Computed values

HSE06 gives an unsaturated bond on a Si atom bonded to three O atoms, close to the interface of SiO₂ on Si₀.₅Ge₀.₅(001) strained to match Si (3.6 Å into the amorphous SiO2 from interface 2, total charge 0, reaction: Si-H + NH3 → Si-NH2 + H2) (remark: one path at one site in one model; an end point may not be fully relaxed; the products have a lower arrangement; not checked against measurements) a reverse reaction barrier of 1.63 eV. r2SCAN+rVV10 predicts that the etch step (*O)SiF3 + HF(g) + NH3(g) → *OH + NH3(g) + SiF4(g) (HF breaking the last Si-O back bond, with NH3 as the proton's relay) on hydroxylated α-cristobalite SiO₂(101) (4.9 OH/nm², single silanols) (1.63 nm² surface cell) (remark: this method missed its lab check on barriers; a barrierless path may exist; a higher saddle may lie on the way; a lower path may exist; the saddle covers only a later part of the step; the saddle covers only part of the step) has a back-reaction barrier from an intermediate of 0.42 eV. HSE06 gives a Si dangling bond (backed by three Si, a model of the Pb1 centre) near the interface of Si(001)/SiO₂ interface, model 3 (1.0 Å into the Si from interface 1, total charge -1, reaction: Si-H → bare Si + H in a nearby bond) (remark: one path at one site in one model; the bonds that change differ from those named; this method missed its lab check) a reverse reaction barrier of 0.23 eV. r2SCAN gives an ordinary Ge-Ge bond near the interface between GeO₂ and Ge(001) (model 2) (0.0 Å into the Ge from interface 1, total charge +1, reaction: Ge-H-Ge → Ge-Ge + H on a nearby anion) (remark: one path at one site in one model; the products have a lower arrangement; not checked against measurements) a reverse reaction barrier of 2.02 eV and an energy of reaction (final minus initial state) of -0.72 eV. r2SCAN+rVV10 predicts that the reaction SiCl3* + H* → SiCl2* + HCl(g) (elimination from an adsorbed fragment; the group's Cl leaves with the other site's H) at two bonded surface atoms (Ge-SiCl3 and Ge-H) on H-covered Ge(110) surface, apart from the reacting sites (1.36 nm² surface cell) (remark: not checked against measurements; a state with two lone dangling bonds may have a lower, spin-polarized form; other bonds change too) has an Ea,rev (from adsorbed products) of 0.33 eV. r2SCAN+rVV10 gives the etch step (*Si)SiCl3 → *SiCl + SiCl2(g) (SiCl2 leaving; once the site has reacted with 2 HCl) on (110) surface of silicon with every outermost atom terminated by a single hydrogen atom (1.25 nm² surface cell) (remark: this method missed its lab check on barriers; a higher saddle may lie on the way; a lower path may exist; may include the relief of strain in an etched pit; other bonds change too) an Ea,rev (from adsorbed products) of 1.58 eV. RPBE//r2SCAN+rVV10 predicts that the reaction MoO2Cl2 → MoOCl2* + O* (dissociative adsorption) on bare Al(111) (1.10 nm² cell) (remark: r2SCAN+rVV10 missed its lab check on barriers; a barrierless path may exist; a higher saddle may lie on the way; a lower path may exist; other bonds change too; the saddle covers only a later part of the step; the saddle covers only part of the step) has an activation energy of the reverse reaction of 1.11 eV. HSE06-D3(BJ)//r2SCAN+rVV10 predicts that the etch step *GaF3 + *O + HF(g) + H2O(g) → *GaF3-F + *O-H + H2O(g) (HF splitting its H-F bond over GaF3 and O, with H2O as the proton's relay) on beta-Ga₂O₃(010) bearing 2.9 terminal F/nm² and 8.7 bridging F/nm² after fluorination (1.37 nm² surface cell) (remark: not checked against measurements; a barrierless path may exist; a higher saddle may lie on the way; the product is barely a minimum; the saddle covers only a later part of the step; the saddle covers only part of the step; the surface is metastable, as it has a lower form) has an Ea,rev (from adsorbed products) of 0.03 eV. HISS gives a normal Ga–O bond near the Al₂SiO₅/GaN interface on the (0001) face (0.1 Å into the amorphous Al2SiO5 from interface 1, the Ga face, (0001), of GaN against Al2SiO5, total charge 0, reaction: Ga-O + H2 → Ga-H + H-O) (remark: one path at one site in one model; the products have a lower arrangement; not checked against measurements) a reverse reaction barrier of 0.37 eV and an energy of reaction (final minus initial state) of 0.84 eV. r2SCAN+rVV10 gives the reaction Ti(NMe2)4 → Ti(NMe2)3* + NMe2* (dissociative adsorption) on clean (111) surface of Pt (1.07 nm² surface cell) (remark: this method missed its lab check on barriers; a higher saddle may lie on the way; its electronic state is in doubt; other bonds change too; the saddle covers only a later part of the step; the saddle covers only part of the step) an activation energy of the reverse reaction of 0.11 eV. rev-vdW-DF2//r2SCAN+rVV10 predicts that the reaction Ti(NMe2)3* → Ti(NMe2)2* + NMe2* (further dissociation; following Ti(NMe2)4 → Ti(NMe2)3* + NMe2*; the grafted Ti is bonded to three Ta of the surface) on bare Ta(110) (1.23 nm² cell) (remark: not checked against measurements; a structure isn't fully relaxed; its electronic state is in doubt; the starting surface has a lower form) has an activation energy of the reverse reaction of 0.02 eV. ωB97M-V//r2SCAN+rVV10 predicts that the etch step (*N)2(*NH)Si(NH2) + HCl(g) + H2O(g) → (*N)2(*NH)SiCl + H2O(g) + NH3(g) (HCl replacing NH2, with H2O as the proton's relay) on β-Si3N4(0001) with 6.0 NH2 and 6.0 NH per nm² (1.50 nm² cell) (remark: r2SCAN+rVV10 missed its lab check on barriers; a higher saddle may lie on the way; the saddle covers only a later part of the step; the saddle covers only part of the step) has a reverse activation barrier relative to the adsorbed products of 1.58 eV. rev-vdW-DF2//r2SCAN+rVV10 gives the etch step COF2(g) → COF (on 1 Cu and 1 O) + F (on 2 Cu), with the surface's Cu-Cu formed, and Cu-Cu, Cu-Cu, Cu-O and Cu-O parted (COF2 breaking its C-F bond) on pristine Cu₂O(111) surface (1.24 nm² surface cell) (remark: not checked against measurements; the path starts from an adduct; the reference surface relaxed to a lower form; the saddle covers only a later part of the step; the saddle covers only part of the step; the surface is metastable, as it has a lower form) an activation energy of the reverse reaction of 1.21 eV. HISS gives a Si_2O≡Si• defect near the interface of the Al-doped HfO₂/SiO₂/Si(001) stack (0.4 Å into the Si from interface 4, the lower (001) face of Si against SiO2, total charge 0, reaction: Si• + H2 → Si-H + H) (remark: one path at one site in one model; the released atom ends up bonded, not free; an end point may not be fully relaxed; the same calculation in HSE06 missed its lab check) a reverse reaction barrier of 0.97 eV. HSE06-D3(BJ)//r2SCAN+rVV10 predicts that the reaction Ti(OiPr)4 → Ti(OiPr)3* + OiPr* (dissociative adsorption) on bare monoclinic ZrO2(-111) (1.33 nm² cell) (remark: r2SCAN+rVV10 missed its lab check on barriers; a higher saddle may lie on the way; the saddle covers only a later part of the step; the saddle covers only part of the step) has an activation barrier for the reverse reaction of 0.47 eV. RPBE//r2SCAN+rVV10 predicts that the ligand transfer F* + HBr → Br* + HF, which hands Br to a top Ga atom (originally bonded to 5 F) on fivefold site on the (011̄2) surface of GaF₃ (2.01 nm² surface cell) (remark: r2SCAN+rVV10 missed its lab check on barriers; a higher saddle may lie on the way; a lower path may exist; the saddle covers only a later part of the step; the saddle covers only part of the step) has a reverse activation barrier relative to the adsorbed products of 0.96 eV.